formula  space group  functional  result
MnAu2(CN)8·8H2O  P-1  r2SCAN+rVV10  electron density of states mass 3.3 m_e; effective density of conduction states at 300 K 1.5e+20 per cm³; distance to the next conduction band of its spin 0.08 eV; distance to the conduction bottom of the other spin 0.00 eV; hole density of states mass 12 m_e; effective density of valence states at 300 K 9.8e+20 per cm³
CsHoMgCl6  P312  r2SCAN+rVV10  electron density of states mass 4.1 m_e; effective density of conduction states at 300 K 2.1e+20 per cm³; distance to the next conduction band 0.15 eV; hole mass 5.1 m_e; hole density of states mass 12 m_e; effective density of valence states at 300 K 1e+21 per cm³
strontium hafnium oxide Sr4HfO6  R-3c  DFT (r2SCAN)  electron density of states mass 6.5 m_e; effective density of conduction states at 300 K 4.1e+20 per cm³; distance to the next conduction band 0.33 eV; hole mass 5.3 m_e; hole density of states mass 10 m_e; effective density of valence states at 300 K 8.2e+20 per cm³
La2InN3  C2/c  DFT (r2SCAN)  electron density of states mass 0.92 m_e; effective density of conduction states at 300 K 2.2e+19 per cm³; distance to the next conduction band 0.18 eV; hole mass 2.1 m_e; hole density of states mass 4.1 m_e; effective density of valence states at 300 K 2e+20 per cm³
potassium barium bismuth oxide KBa3BiO6  R-3c  DFT (r2SCAN)  electron density of states mass 0.58 m_e; effective density of conduction states at 300 K 1.1e+19 per cm³; distance to the next conduction band 0.63 eV; hole mass 4.7 m_e; hole density of states mass 7.4 m_e; effective density of valence states at 300 K 5e+20 per cm³
RbSbCl2F2  P2/c  r2SCAN+rVV10  electron density of states mass 1.4 m_e; effective density of conduction states at 300 K 3.9e+19 per cm³; distance to the next conduction band 0.87 eV; hole mass 2.2 m_e; hole density of states mass 4.6 m_e; effective density of valence states at 300 K 2.5e+20 per cm³
YMnO3 (YMO)  P6_3cm  r2SCAN+U  electron density of states mass 0.99 m_e; effective density of conduction states at 300 K 2.5e+19 per cm³; distance to the next conduction band of its spin 0.00 eV; distance to the conduction bottom of the other spin 0.61 eV; hole mass 6.4 m_e; hole density of states mass 5.7 m_e
radium molybdenum oxide RaMoO4  I4_1/a  DFT (r2SCAN)  electron density of states mass 2.7 m_e; effective density of conduction states at 300 K 1.1e+20 per cm³; distance to the next conduction band 0.00 eV; hole mass 5.0 m_e; hole density of states mass 12 m_e; effective density of valence states at 300 K 1.1e+21 per cm³
strontium silver zinc fluoride SrAgZnF6  C2/c  DFT (r2SCAN)  electron density of states mass 24 m_e; effective density of conduction states at 300 K 2.9e+21 per cm³; distance to the next conduction band of its spin 3.39 eV; hole mass 39 m_e; hole density of states mass 17 m_e; effective density of valence states at 300 K 1.7e+21 per cm³
Sr2GaSbS5  Cmc2_1  DFT (r2SCAN)  electron density of states mass 0.54 m_e; effective density of conduction states at 300 K 9.9e+18 per cm³; distance to the next conduction band 0.24 eV; hole mass 0.88 m_e; hole density of states mass 2.0 m_e; effective density of valence states at 300 K 7.1e+19 per cm³
Nd3Si2O8Cl  Pnma  DFT (r2SCAN)  electron density of states mass 1.4 m_e; effective density of conduction states at 300 K 4.1e+19 per cm³; distance to the next conduction band 0.00 eV; hole mass 3.1 m_e; hole density of states mass 6.0 m_e; effective density of valence states at 300 K 3.7e+20 per cm³
CuWO4  P-1  DFT (r2SCAN)  electron density of states mass 8.7 m_e; effective density of conduction states at 300 K 6.4e+20 per cm³; distance to the next conduction band of its spin 0.02 eV; hole mass 4.9 m_e; hole density of states mass 5.9 m_e; effective density of valence states at 300 K 3.6e+20 per cm³
HgB2F6  C2/c  r2SCAN+rVV10  electron density of states mass 1.5 m_e; effective density of conduction states at 300 K 4.4e+19 per cm³; distance to the next conduction band 1.06 eV; hole mass 8.4 m_e; hole density of states mass 7.2 m_e; effective density of valence states at 300 K 4.9e+20 per cm³
magnesium zinc nickel fluoride MgZnNiF6  P-31c  r2SCAN+U  electron density of states mass 33 m_e; effective density of conduction states at 300 K 4.8e+21 per cm³; distance to the next conduction band of its spin 0.01 eV; hole mass 7.9 m_e; hole density of states mass 17 m_e; effective density of valence states at 300 K 1.7e+21 per cm³
Dy3CuSiSe7  P6_3  DFT (r2SCAN)  electron density of states mass 1.1 m_e; effective density of conduction states at 300 K 2.9e+19 per cm³; distance to the next conduction band 0.44 eV; hole mass 1.0 m_e; hole density of states mass 1.8 m_e; effective density of valence states at 300 K 6.2e+19 per cm³
barium copper tungsten oxide Ba2CuWO6  C2/m  DFT (r2SCAN)  electron density of states mass 22 m_e; effective density of conduction states at 300 K 2.6e+21 per cm³; distance to the next conduction band of its spin 1.38 eV; hole mass 3.4 m_e; hole density of states mass 5.0 m_e; effective density of valence states at 300 K 2.8e+20 per cm³